First-principles data

r²SCAN+rVV10 gives rhombohedral CdSiF6 in R-3 a bulk modulus of 29 GPa.
DFT-PBE predicts that orthorhombic ZrCuGe in Pnma has a bulk modulus of 135 GPa.
DFT-r2SCAN predicts that hexagonal Ti6Si2B in P-62m has a bulk modulus of 158 GPa.
r²SCAN+rVV10 gives NiPdAs in P-62m a bulk modulus of 174 GPa.
r²SCAN+rVV10 predicts that trigonal MgCd(BF4)F3 in P-3 has a bulk modulus of 38 GPa.
r²SCAN+rVV10 predicts that trigonal Si6C8N3F15 in P3 has a bulk modulus of 55 GPa.
DFT-r2SCAN predicts that cubic VAu3 in Pm-3m has a bulk modulus of 145 GPa.
DFT-r2SCAN gives Mg3NiCuSb3 in P3m1 a bulk modulus of 68 GPa.
DFT-r2SCAN gives tetragonal CaNiRhP2 in I4/mmm a bulk modulus of 141 GPa.
DFT-r2SCAN predicts that orthorhombic Gd2NiCuGe2 in Pmc21 has a bulk modulus of 98 GPa.
DFT-r2SCAN gives β-TeO3 a bulk modulus of 112 GPa.
DFT-r2SCAN predicts that hexagonal WReCo3Ni3 in P-6m2 has a bulk modulus of 255 GPa.
DFT-r2SCAN gives orthorhombic ScMg5Au4 in Pmn21 a bulk modulus of 80 GPa.
DFT-r2SCAN gives tetragonal Sc3MgRu2 in P4/mmm a bulk modulus of 85 GPa.
DFT-PBE predicts that C14 Laves phase ZrRe2 has a bulk modulus of 253 GPa.
DFT-r2SCAN gives tetragonal Ta3Be2 in P4/mbm a bulk modulus of 195 GPa.
DFT-r2SCAN gives rock-salt ZrS a bulk modulus of 141 GPa.
DFT-r2SCAN predicts that tetragonal Ba2ZnAl3Si4 in P-4m2 (non-spin-polarized) has a bulk modulus of 42 GPa.
DFT-r2SCAN predicts that orthorhombic VRh in Cmmm has a bulk modulus of 226 GPa.
r²SCAN+rVV10 gives hexagonal LiGaGe in P63mc a bulk modulus of 63 GPa.
DFT-r2SCAN gives La3MgN in Pm-3m a bulk modulus of 58 GPa.
DFT-r2SCAN gives monoclinic NaBSe2 in C2/m a bulk modulus of 12 GPa.
DFT-PBE gives B2 WMo in Pm-3m a bulk modulus of 284 GPa.
r²SCAN+rVV10 predicts that orthorhombic Ag2CdSnSe4 in Pmn21 has a bulk modulus of 50 GPa.
DFT-PBE gives hexagonal CeHSe in P63/mmc a bulk modulus of 63 GPa.
DFT-r2SCAN gives tetragonal CaRuP in P4/nmm a bulk modulus of 67 GPa.
r²SCAN+rVV10 predicts that Tl2HgSiTe4 in I-42m has a bulk modulus of 28 GPa.
DFT-r2SCAN predicts that elpasolite Cs2AgInCl6 has a bulk modulus of 30 GPa.
DFT-r2SCAN gives cubic CaEuSi2O6 in Fm-3m a bulk modulus of 213 GPa.
DFT-r2SCAN predicts that cubic NaTl2RhF6 in Fm-3m has a bulk modulus of 52 GPa.
DFT-r2SCAN gives orthorhombic MgNiSi in Ama2 (non-spin-polarized) a bulk modulus of 132 GPa.
r²SCAN+rVV10 predicts that cubic K2HgBr4 in Fd-3m has a bulk modulus of 19 GPa.